First-principles data

transition-state theory on r2SCAN+rVV10 predicts that an isolated Mo adatom on W(110) with 25% Sn in the top layer (remark: not checked against measurements; the added element's arrangement is assumed; the prefactor is assumed, and may be tenfold off) has a single-path rate of place exchange between adatom and surface atom at 25 °C of 2.5e-22 s⁻¹, a single-path rate of place exchange between adatom and surface atom at 100 °C of 1.8e-15 s⁻¹, a single-path rate of place exchange between adatom and surface atom at 250 °C of 1.3e-07 s⁻¹ and a single-path rate of place exchange between adatom and surface atom at 400 °C of 0.0028 s⁻¹.

transition-state theory on RPBE with r2SCAN+rVV10's prefactor gives a single Cu adatom on Cu(100) with Si in a quarter of its top layer (remark: not checked against measurements; the added element's arrangement is assumed; the prefactor is assumed, and may be tenfold off; only a scale, as the barrier is under 3 kT) a single-path rate of place exchange between adatom and surface atom at 400 °C of 4.2e+11 s⁻¹.

transition-state theory on r2SCAN+rVV10 gives a single Ru adatom on two layers of pseudomorphic Ag on Ru(0001) (remark: not checked against measurements; the adatom is metastable, as it's lower once it enters or rearranges the surface; the added element's arrangement is assumed; the prefactor is assumed, and may be tenfold off) a single-path rate of place exchange between adatom and surface atom at 25 °C of 160 s⁻¹, a single-path rate of place exchange between adatom and surface atom at 100 °C of 27000 s⁻¹, a single-path rate of place exchange between adatom and surface atom at 250 °C of 1e+07 s⁻¹ and a single-path rate of place exchange between adatom and surface atom at 400 °C of 2.9e+08 s⁻¹.

transition-state theory on RPBE with r2SCAN+rVV10's prefactor gives an isolated Cu adatom on Mo(110) with 25% Ag in the top layer (remark: not checked against measurements; the added element's arrangement is assumed; the prefactor is assumed, and may be tenfold off) a single-path rate of place exchange between adatom and surface atom at 25 °C of 57000 s⁻¹, a single-path rate of place exchange between adatom and surface atom at 100 °C of 1.9e+06 s⁻¹, a single-path rate of place exchange between adatom and surface atom at 250 °C of 1e+08 s⁻¹ and a single-path rate of place exchange between adatom and surface atom at 400 °C of 9.4e+08 s⁻¹.